First-principles data

According to r²SCAN, hexagonal Y2Si in No. 189 has a formation energy of -0.66 eV/atom.
At the r²SCAN level, SrCuZnF7 in P42/mmc shows a formation energy of -2.64 eV/atom.
At the r²SCAN level, Cu2PtRuO5 in P2/m shows a formation energy of -0.65 eV/atom.
At the r²SCAN level, tetragonal Hf2FeC2 in No. 139 shows a formation energy of -0.72 eV/atom.
According to r²SCAN, tetragonal ScMn2Ga2 in No. 139 has a formation energy of -0.37 eV/atom.
At the r²SCAN level, tetragonal CsMn2P2 in No. 139 shows a formation energy of -0.68 eV/atom.
According to r2SCAN+rVV10, CoGaSb2 in P-1 has a formation energy of 0.06 eV/atom.
At the r²SCAN level, tetragonal HfTiMnC in No. 123 shows a formation energy of -0.52 eV/atom.
At the r²SCAN level, triclinic GaSiBO5 in No. 1 shows a formation energy of -2.55 eV/atom.
According to r²SCAN, Sc5C2 in C2/m has a formation energy of -0.48 eV/atom.
At the r²SCAN level, cubic LiAl4BO8 in No. 216 shows a formation energy of -2.86 eV/atom.
According to r2SCAN+rVV10, tetragonal WBi in No. 115 has a formation energy of 0.06 eV/atom.
According to r2SCAN+rVV10, orthorhombic Cu3AlAs2 in No. 39 has a formation energy of -0.02 eV/atom.
At the r²SCAN level, rhombohedral Ni3Mo2N4 in No. 166 shows a formation energy of -0.08 eV/atom.
According to r²SCAN, orthorhombic YWN3 in No. 62 (no spin) has a formation energy of -1.22 eV/atom.
At the r2SCAN+rVV10 level, CoGeNS2 in P4/mmm shows a formation energy of -0.17 eV/atom.